Rb2SnCd2Te4 (C2/m)
functional: HSEsol
cell volume per atom: 35.3 Å³ per atom

ZrTa2C (Cmmm)
functional: HISS
cell volume per atom: 16.2 Å³ per atom